DFT results

When e + SbBr2(NH2) → Br + SbBr(NH2)+ + 2e (dissociative ionization, gas phase) is calculated with CCSD(T)//ωB97X-D3(BJ) (remark: not checked against measurements), the thermodynamic energy threshold E_thr at 0 K is 10.07 eV.
We ran r2SCAN-D4//ωB97X-D3(BJ) on dissociative electron attachment to gas-phase Ir(O2CH) giving Ir⁻ + O2CH (remark: not checked against measurements; a ground state's spin is unsure) and found that its thermodynamic energy threshold E_thr at 0 K is 1.47 eV.